Calculated properties

VOBr2 in Immm, spins ferromagnetic by rev-vdW-DF2 → near-Fermi-level density of states (DOS, window half-width ≈ 0.4 eV) 0.357 states/eV per atom, spin polarization near EF 97.31 %, largest local spin magnetic moment μ_spin 1.070 Bohr magnetons
La4Pd3Rh in P-1, +2% biaxial strain in the (001) plane, other dimensions held by hybrid DFT (HSE06) → near-Fermi-level density of states (DOS, window half-width ≈ 0.4 eV) 0.583 states/eV per atom, E(ε) − E(0) 9.451 meV per atom, average in-plane normal stress (+ tensile, − compressive) 2.829 GPa
Ti2Co5NiAl4 in I4/mmm by WC → near-Fermi-level density of states (DOS, window half-width ≈ 0.4 eV) 0.691 states/eV per atom
Ir3Pd3PtFe in #25, moments aligned in the same direction by DFT (LDA) → near-Fermi-level density of states (DOS, window half-width ≈ 0.4 eV) 1.195 states/eV per atom, spin polarization near EF 0.53 %, largest local spin magnetic moment μ_spin 2.494 Bohr magnetons
Pd4Co2Fe2As3P in #42, under +3.6% shear between [010] and [001] by DFT (PBEsol) → near-Fermi-level density of states (DOS, window half-width ≈ 0.4 eV) 0.840 states/eV per atom, E(ε) − E(0) 1.561 meV per atom, τ_shear 1.096 GPa
C10H6Cl2AuI4N2 in P-1 by HSE06+D3(BJ) → near-Fermi-level density of states (DOS, window half-width ≈ 0.4 eV) 0.112 states/eV per atom
CuGeP2 in #25 by DFT (r2SCAN) → near-Fermi-level density of states (DOS, window half-width ≈ 0.4 eV) 0.316 states/eV per atom, energy relative to the I-42d ordering -21.74 meV per atom
Zr2Hf2S5Te3 in #6, under uniaxial strain of -3.6% in the [001] direction, other dimensions fixed by HSE06+D3(BJ) → near-Fermi-level density of states (DOS, window half-width ≈ 0.4 eV) 0.103 states/eV per atom
Ge3Si2C in P3m1, -1.5% uniaxial strain along [0001] by DFT (PBEsol) → near-Fermi-level density of states (DOS, window half-width ≈ 0.4 eV) 0.153 states/eV per atom, E(ε) − E(0) 2.883 meV per atom, σ_uniaxial (tensile > 0) -3.321 GPa
In2SbTe3 in #164 by rev-vdW-DF2 → near-Fermi-level density of states (DOS, window half-width ≈ 0.4 eV) 0.334 states/eV per atom
RuLiCs2C6N6 in #225 by DFT (r2SCAN) → near-Fermi-level density of states (DOS, window half-width ≈ 0.4 eV) 0.252 states/eV per atom, spin polarization near EF -90.50 %, largest local spin magnetic moment μ_spin 0.518 Bohr magnetons
NiCo3Si8 in Cmmm by TPSS → near-Fermi-level density of states (DOS, window half-width ≈ 0.4 eV) 0.280 states/eV per atom